formula & space group & case & functional & remark & result \\
\hline
Cu & Fm-3m, No. 225 & coherent twin boundary with (111) as the twin plane, under 3% compressive strain along the plane's normal, counting the work against that constant stress & r2SCAN & rough & expansion normal to the fault 0.01 Å \\
Y + I system (two neutral atoms in free space) & - & lowest electronic state found, classical scattering by the repulsive part of the potential, by centre-of-mass energy & scalar-relativistic Hartree-Fock & not checked against measurements & momentum-transfer cross section (at 100 eV) 6.04 Å²; momentum-transfer cross section (at 300 eV) 3.61 Å²; momentum-transfer cross section (at 1000 eV) 1.92 Å²; momentum-transfer cross section (at 3000 eV) 1.02 Å² \\
Ti-substituted R3m InGaZnO4 (Ga-site fraction 4%, dopant density 4.9×10²⁰ cm⁻³) & - & crystal with Ga and Zn in separate layers, periodic array of neutral dopants, at the undoped r2SCAN lattice, no spin-orbit coupling & LAK on r2SCAN geometries & not checked against measurements & dopant scattering potential for electrons (rms matrix element times cell volume, between states 0.50 Å⁻¹ apart and 0.80 eV from the band edge) 41 eV Å³ \\
aqueous conversion of [Co(C2H4NO2)(OH)(H2O)3] (octahedral, quartet, ligand bound by 1 amine N and 1 carboxyl O) to [Co(C2H4NO2)(OH)(H2O)2] (trigonal bipyramidal, quartet, ligand bound by 1 amine N and 1 carboxyl O) & - & balanced by liquid water; ligand, in any protonation state: glycinate & r2SCAN-D4/SMD//B3LYP-D4 with no outer waters & not checked against measurements & standard Gibbs energy change at 25 °C -1.7 kJ/mol \\
F_O in orthorhombic Hf0.5Zr0.5O2 between TiN(111) electrodes with 5.6 extra O per nm² & - & 1.3 Å from the electrode's outer plane at interface 2, at a site bonded to 3 Ti + 1 Zr, 6.3×10¹³ per cm² & HSE06 & one site in one model; run without spin; only its sign was checked against measurements & shift of the electron barrier (positive if the effective work function rises) -0.07 eV \\
HfO2(-111) (monoclinic, chlorinated surface, 9.2 Cl/nm²) & - & reaction Hf* + 4 Cl* + H(Me2amd)(g) → Hf vacancy + HfCl3(Me2amd)(g) + HCl(g) (Me2amd = N,N'-dimethylacetamidinate) at a top Hf atom (originally bonded to 4 O and 3 Cl), 1.31 nm² cell & ωB97M-V//r2SCAN+rVV10 & r2SCAN+rVV10 missed its lab check on which materials etch; includes the strain of a crowded layer; may include a rearrangement of the surface & overall reaction energy per atom removed 1.64 eV \\
reaction Ir(acac)3(g) + 57/4 O2(g) → Ir(s) + 9 CO2(g) + 6 CO(g) + 21/2 H2O(g) & - & acac: acetylacetonate & ωB97M(2) with measured sublimation enthalpies & the same calculation in ωB97M-V missed its lab check & reaction enthalpy at 298 K -56.98 eV \\
gaseous Ru(C2H4)(CO)2 & - & name: dicarbonyl(ethylene)ruthenium & ωB97M-V without VV10//ωB97X-D3(BJ) & - & dipole moment 2.70 D \\
bare Mo(110) & - & reaction [C2H5S]* + MoO2Cl2 → Cl* + [C2H5S]MoO2Cl* at a full inhibitor layer of ethanethiol (bound by EtSH → C2H5S* + ½ H2; 5.9 per nm²), 1.54 nm² cell & rev-vdW-DF2//r2SCAN+rVV10 & not checked against measurements; from a constrained structure, not a true saddle; its electronic state is in doubt; the top may be a constrained point on the way into the layer & transition-state energy (relative to the separated reactants) 0.42 eV \\
amorphous mixed oxide of indium, gallium and zinc in the atomic proportions 3:1:1 & - & O atom (bonded to 4 In; 3.98 Å from the defect) at interstitial H (charge -1; as H on metal; nearest metals Ga at 1.7 Å, In at 1.8 Å, Zn at 2.7 Å, In at 3.2 Å and In at 3.3 Å) & r2SCAN & such values missed their lab check; a learned potential made the glass; usually not the lowest form at this charge; the sign means little, as η is near 1 & quadrupole coupling C_Q of ¹⁷O 1.87 MHz; field-gradient asymmetry η 0.93 \\
amorphous Ta2O5 surface with an OH density of 4.7 nm⁻² & - & inhibitor layer of butanethiol (bound by BuSH + OH* → C4H9S* + H2O), 1.27 nm² cell & optB88-vdW//r2SCAN+rVV10 & r2SCAN+rVV10 missed its lab check on layers' densities and losses; one patch of a glass that a learned potential made; the full layer is unfavourable at 200 °C and 100 Pa; the slab has a lower form & reaction energy per added molecule (from 2.4 to 3.1 per nm²) -0.15 eV; reaction energy per added molecule (from 3.1 to 3.9 per nm²) 0.32 eV \\
amorphous In-Ga-Zn oxide (In:Ga:Zn = 5:1:3) & - & In atom (with a share of the trapped electrons; neighbours O at 2.03, 2.23, 2.25, 2.25 and 2.30 Å; nearest metal Zn at 2.79 Å; 2.03 Å from the defect) at an O vacancy (charge 0; the missing O was bonded to 3 In and 1 Zn; nearest metals Zn at 1.6 Å, In at 2.0 Å, In at 2.2 Å, In at 2.4 Å and In at 3.6 Å) & HSE06 on r2SCAN geometries & such values missed their lab check, which had only other elements; a learned potential made the glass; it may ionize in a larger cell & quadrupole coupling C_Q of ¹¹⁵In -168 MHz; field-gradient asymmetry η 0.71 \\
amorphous In-Ga-Zn oxide (In:Ga:Zn = 1:3:6) & - & Zn atom (bonded to 4 O; 3.32 Å from the defect) at interstitial H (charge -1; as a hydroxyl; nearest metals Zn at 2.4 Å, Zn at 2.4 Å, In at 2.6 Å, Zn at 2.7 Å and Zn at 2.7 Å) & HSE06 on r2SCAN geometries & such values missed their lab check; a learned potential made the glass; metals trap two of the electrons, and in HSE06 such forms are almost never as stable as charge +1 & quadrupole coupling C_Q of ⁶⁷Zn -18.0 MHz \\
amorphous In-Ga oxide (In:Ga = 3:1) & - & O atom (bonded to 2 In and 1 Ga; 3.54 Å from the defect) at interstitial H (charge -1; as a hydroxyl; nearest metals In at 2.7 Å, In at 2.7 Å, In at 2.7 Å, Ga at 2.8 Å and In at 3.2 Å) & LAK on r2SCAN geometries & such values missed their lab check; a learned potential made the glass; metals trap two of the electrons, and in HSE06 such forms are almost never as stable as charge +1; includes a lasting rearrangement of the glass & quadrupole coupling C_Q of ¹⁷O 4.82 MHz \\
ordered PbZr0.5Ti0.5O3 & R3m, No. 160 & As at the O position, on the 9b site with 1 Zr + 1 Ti + 1 Pb neighbours at a mean 2.19 Å & r2SCAN with HSE06 band edges & this method missed its lab check on levels & zero phonon line (electron capture at charge 0) 2.13 eV; relaxation energy (electron capture at charge 0) 0.66 eV; mean phonon energy (electron capture at charge 0) 46 meV; classical barrier to nonradiative capture (electron capture at charge 0) 0.81 eV; emission width at 300 K (electron capture at charge 0) 0.49 eV \\
H-containing amorphous SiOCN (11 at.% H, simulated as Si40O40N18C10H14) & - & one H2 molecule, at one cell's lowest site, centred 2.63 Å from the nearest atom of the undisturbed glass, closest contact H to H 2.58 Å & PBE0-D3(BJ) on r2SCAN+rVV10 geometries & not checked against measurements; the glass is a bond-switching model & solution energy (from the free gas, negative if bound) -0.16 eV \\
amorphous mixed oxide of indium, gallium and zinc in the atomic proportions 3:1:2 & - & Zn atom (neighbours O at 1.84, 1.93 and 1.95 Å; nearest metal Zn at 2.82 Å; 2.22 Å from the defect) at an O vacancy (charge +1; the missing O was bonded to 1 In, 1 Ga and 2 Zn; nearest metals In at 1.8 Å, Zn at 2.2 Å, Zn at 2.6 Å, Ga at 3.0 Å and Ga at 3.6 Å) & HSE06 on r2SCAN geometries & not checked against measurements; a learned potential made the glass; the isotropic part lacks core polarization; this form is never the stable one in HSE06 & isotropic ⁶⁷Zn hyperfine coupling 19.2 MHz; principal ⁶⁷Zn hyperfine value (smallest in size) 15.1 MHz; principal ⁶⁷Zn hyperfine value (middle in size) 17.1 MHz; principal ⁶⁷Zn hyperfine value (largest in size) 25.5 MHz \\
P + Hg system (two neutral atoms in free space) & - & lowest electronic state found, head-on collision, by centre-of-mass energy & scalar-relativistic ωB97M-V & not checked against measurements & distance of closest approach (at 1000 eV) 0.594 Å; distance of closest approach (at 3000 eV) 0.4152 Å \\
Cl-loss channel forming RuCl2(OH)⁻ in DEA to gaseous RuCl3(OH) & - & - & PBE0-D3(BJ)//ωB97X-D3(BJ) & not checked against measurements & thermochemical threshold energy at 0 K -0.35 eV \\
pristine Ru(0001) & - & Cl atom (in Cl3Hf; bonded to Hf) of the adsorbed product of the step HfCl4 → HfCl3* + Cl*, coverage 0.99 per nm² & r2SCAN+rVV10 & the product may have lower forms & bond length Cl-Hf 2.33 Å; height above the adsorbate-free surface's top heavy atom 3.9 Å \\
bare W(110) surface & - & reaction Hf(NMe2)4 → C8H23HfN4* + H* (by C-H scission; Hf(NMe2)4 = tetrakis(dimethylamido)hafnium) at a full inhibitor layer of 1,3-dimethylimidazol-2-ylidene (bound by IMe → C5H7N2* + ½ H2; 3.4 per nm²), less one molecule per cell,, 1.48 nm² cell, gas at 10 Pa & transition-state theory on r2SCAN+rVV10 & not checked against measurements; with estimated vibrations & Arrhenius activation energy of the reaction from the adsorbed state (250 °C) 0.49 eV; log10 of the prefactor of the reaction from the adsorbed state in s⁻¹ (250 °C) 8.5; log10 of the rate constant of the reaction from the adsorbed state in s⁻¹ (250 °C) 3.8; log10 of the reverse rate constant in s⁻¹ (250 °C) 2.4; log10 of the reaction probability per collision (250 °C) -6.4 \\
Si2N2O & Cmc21 & vacancy of N, net spin 0 μB at charge +1 and 1 μB at charge 0 & HSE06 & the same atoms are lower as another defect; such values missed their lab check & emission width at 0 K (electron capture at charge +1) 0.60 eV; emission width at 0 K (hole capture at charge 0) 0.58 eV \\
the Σ75 (7-51)[11-2] symmetric tilt grain boundary in CsCl-type RuAl & - & - & LDA + Landauer transport & the same calculation in r2SCAN missed its lab check on pure metals' clean boundaries; its magnetic state is unsure & specific resistance of one spin channel alone (spin up) 1.98 fΩ m²; specific resistance of one spin channel alone (spin down) 1.98 fΩ m² \\
bare AlN(10-10) & - & - & r2SCAN+rVV10 & a thin slab's edges, which may be those of its other face & valence band maximum relative to the vacuum level -5.83 eV; conduction band minimum relative to the vacuum level -2.68 eV \\
rutile TiO2 & - & (111) film strained 25% of the way to the lattice of SnO2, space group C2/c, the ideal rutile cell's axes a ≤ b & LDA & not checked against measurements; its symmetry isn't settled & lattice constant a 4.588 Å; lattice constant b 4.588 Å; lattice constant c 2.920 Å; volume per formula unit 30.72 Å³; largest deviation of a cell angle from 90° 1.0 degrees \\
amorphous SiO2 surface with an OH density of 4.1 nm⁻² & - & reaction O-H* + Hf(NMe2)4 → O-Hf(NMe2)3* + HNMe2 (Hf(NMe2)4 = tetrakis(dimethylamido)hafnium) at a full inhibitor layer of methanesulfonic acid (bound by MeSO3H + OH* → CH3SO3* + H2O; 3.4 per nm²), 1.45 nm² cell & rev-vdW-DF2//r2SCAN+rVV10 & not checked against measurements; from a constrained structure, not a true saddle; one patch of a glass that a learned potential made; the slab has a lower form & transition-state energy (relative to the separated reactants) 1.10 eV; activation barrier (from the adsorbed state) 1.83 eV \\
Hf2Si & I4/mcm & - & r2SCAN+rVV10//rev-vdW-DF2 & - & harmonic enthalpy of formation at 298 K -0.810 eV/atom \\
a-InGaZnO4 cooled at a rate of 270 × 10¹² K/s & - & Zn atom (neighbours O at 1.91, 1.91, 1.97 and 2.05 Å; nearest metal In at 2.93 Å), defect-free, quenched sample 4 & r2SCAN & not checked against measurements; a learned potential made the glass & initial-state Zn 1s binding-energy shift (relative to its element's mean in the defect-free film) -0.08 eV \\
gas-phase reaction Se(SiMe3)2 + H2O → Se(SiMe3)(OH) + SiHMe3 & - & - & CCSD(T)//PBE0-D3(BJ) & not checked against measurements & reaction enthalpy at 298 K 199.3 kJ/mol \\
the gas-phase reaction TeHMe → TeH + Me & - & - & ωB97M(2)//PBE0-D3(BJ) & spin-orbit coupling is treated only roughly & bond dissociation enthalpy at 298 K 225.2 kJ/mol \\
Hf0.5Zr0.5O2 in the tetragonal P42/nmc structure with Be replacing 3.12% of the cations, charge-balanced by vacancies on 1.56% of the O sites & - & clamped to the polar phase's (111) plane at -2% biaxial strain, in its own lowest orientation, one quasi-random Zr16Hf15BeO63 cell & LDA & the same calculation in r2SCAN+rVV10 missed its lab check; the tetragonal cell is distorted, and is tetragonal only on average & mean static permittivity (at fixed strain) 31.2; static permittivity normal to the film (at fixed strain, with its fourfold axis at about 55° to the film's normal) 31.5; lowest principal static permittivity (at fixed strain) 18.9; middle principal static permittivity (at fixed strain) 35.0; highest principal static permittivity (at fixed strain) 39.8 \\
Sc(cyclo[CCHCHCHCH]) adsorbed on Al/Sc-terminated Al3Sc(111) & - & - & r2SCAN+rVV10//rev-vdW-DF2 & the same calculation in rev-vdW-DF2 missed its lab check & formation energy (against Sc(s), CH4(g) and H2(g)) 4.71 eV \\